At the LAK on r2SCAN geometries level, an O atom (bonded to 1 In, 1 Ga and 1 Zn; 3.05 Å from the defect) at interstitial H (charge -1; as H on metal; nearest metals Ga at 1.5 Å, Ga at 3.2 Å and In at 4.0 Å) in amorphous InGaZnO4 of low density (4.75 g/cm³) (remark: such values missed their lab check; a learned potential made the glass; usually not the lowest form at this charge) shows a NQCC C_Q for ¹⁷O of 5.56 MHz.